## AlGa5Sb6 (P3m1), P = 3 GPa
DFT-r2SCAN results
lattice constant a: 4.276 Å
lattice constant c: 20.89 Å
density: 5.553 g/cm³
mean distance to the nearest neighbour: 2.612 Å
shortest distance from Sb to its first shell of neighbours: 2.609 Å
longest distance from Sb to its first shell of neighbours: 2.632 Å

## Sb (Im-3m)
DFT-PBE results
density of states within about 0.2 eV of the Fermi level: 0.635 states/eV per atom
mean Fermi velocity: 14.07 10⁵ m/s
energy relative to the R-3m structure: 234.2 meV/atom

## HgCdSeTe (R3m)
Stillinger-Weber (force field) results
volume: 30.7 Å³/atom

## AuBr, two-dimensional crystal, uniaxial strain εyy = +1.5%, y in-plane and ⊥ shortest lattice vector
WC results
ionization potential: 5.16 eV